Computed values

Calculations on Y4Hf2TiSnO14 (C2/m) with HSEsol (remark: doubtful: it includes the strain energy of another functional's geometry) yield a ΔH_mix relative to Y4Ti3SnO14 (R-3m) and Y4Hf3SnO14 (R-3m) of 1.461 meV per atom.